First-principles data

With r2SCAN, we obtain for Au4MnMg (space group P4/mmm) an atomic volume of 17 Å3/atom.
With r2SCAN, we obtain for Al2Ti6N (space group I4/mmm) a 3d-projected electron count per Ti site in the occupied bands of 2.9, a Ti 3d-band center vs. EF (occupied states) of -1.40 eV, a 3p-projected electron count per Al site in the occupied bands of 2.6, an Al 3p-band center vs. EF (occupied states) of -2.25 eV, a 2p-projected electron count per N site in the occupied bands of 4.2 and a N 2p-band center vs. EF (occupied states) of -5.10 eV.
With HSE06, we obtain for IrPbCl6 (space group P-1) a theoretical energy band gap of 1.1 eV.
With r2SCAN, we obtain for Pd2AgSe (space group Cmcm) a density of states at the Fermi energy of 0.55 per eV per atom.